First-principles data

At the r2SCAN+rVV10 level, Cd₂Zn₅Fe₂S₁₀ [P-4, #81] shows an E_form of -0.78 eV per atom.

According to r2SCAN meta-GGA, LaMoO₃ [Pnma, #62] has an E_form of -2.81 eV per atom.

According to r2SCAN meta-GGA, NbRuIn₂Sn₃ [Fmm2, #42] has an E_form of -0.10 eV per atom.

According to r2SCAN+U, lithium iron fluorosulphate [P1, #1] has an E_form of -2.01 eV per atom.

According to r2SCAN+rVV10, ZnGaPO [P21] (no spin) has an E_form of -1.05 eV per atom.

At the r2SCAN meta-GGA level, LaMnNi₂ [Cmcm, #63] shows an E_form of -0.17 eV per atom.

At the r2SCAN meta-GGA level, SrCaGe₂O₆ [Pmc2₁, #26] shows an E_form of -2.44 eV per atom.

According to r2SCAN meta-GGA, ZrNb2O5 [I-4m2] has an E_form of -2.94 eV per atom.

According to r2SCAN+U, Ni₂ScNbO₆ [Pc, #7] has an E_form of -2.49 eV per atom.

According to r2SCAN meta-GGA, Ge₂WO₅ [Immm, #71] has an E_form of -1.58 eV per atom.

At the r2SCAN+rVV10 level, LaGa2P3 [Cmc21] shows an E_form of -0.74 eV per atom.

At the r2SCAN meta-GGA level, TiSi2N4 [Pnma] shows an E_form of -1.33 eV per atom.

At the r2SCAN+U level, Sr₂YCoO₅ [C2/m, #12] shows an E_form of -2.82 eV per atom.

According to r2SCAN meta-GGA, SrFe6Sb [C2/m] has an E_form of -0.21 eV per atom.

At the r2SCAN+rVV10 level, Y₃GeTaCl₅ [P2₁/m, #11] shows an E_form of -1.98 eV per atom.

At the r2SCAN meta-GGA level, Sr₂VO₄F [P2₁/c, #14] shows an E_form of -3.31 eV per atom.

According to r2SCAN+U, Cu₃WO₅ [Pc, #7] has an E_form of -1.28 eV per atom.

At the r2SCAN+U level, Co₂MnSiO₆ [P2/c, #13] shows an E_form of -1.99 eV per atom.

At the r2SCAN+rVV10 level, PbGeI₃ [P-3m1, #164] shows an E_form of -0.48 eV per atom.

According to r2SCAN meta-GGA, Zr₉C [Cmcm, #63] has an E_form of -0.17 eV per atom.

At the r2SCAN meta-GGA level, K3DyF6 [Fm-3m] shows an E_form of -3.51 eV per atom.

At the r2SCAN+rVV10 level, Zr2SnO5 [P-1] shows an E_form of -3.16 eV per atom.

At the r2SCAN meta-GGA level, holmium orthovanadate [P2₁/c, #14] shows an E_form of -3.23 eV per atom.

According to r2SCAN meta-GGA, NaMoSi₂O₆ [P-1, #2] has an E_form of -2.60 eV per atom.

At the r2SCAN meta-GGA level, Mn2HfAl [Fm-3m] shows an E_form of -0.20 eV per atom.

At the r2SCAN+U level, LaMnAlO₄ [P1, #1] shows an E_form of -3.17 eV per atom.

According to r2SCAN+rVV10, Bi4Se5 [P4/mmm] has an E_form of -0.20 eV per atom.

At the r2SCAN+rVV10 level, FeHfNS₂ [P321, #150] shows an E_form of -1.24 eV per atom.

According to r2SCAN meta-GGA, Ti₂TaC [P2₁/m, #11] has an E_form of -0.47 eV per atom.

At the r2SCAN+U level, NaCrF₆ [R-3, #148] shows an E_form of -2.55 eV per atom.

According to r2SCAN+rVV10, vanadium phosphorus trisulfide [C2/m, #12] has an E_form of -0.79 eV per atom.

At the r2SCAN+rVV10 level, BiCu₃SnS₄ [Pm, #6] shows an E_form of -0.35 eV per atom.